Calculated properties

| Crystal | Symmetry | Theory | Remark | Mixing energy relative to Mg₂PbSe₂Te and Mg₂HgSe₂Te in the Cmc21 structure [meV atom⁻¹] |
|---|---|---|---|---|
| Mg₄HgPbSe₄Te₂ | Cm, #8 | HSE06 | doubtful: it includes the strain energy of another functional's geometry | 14.72 |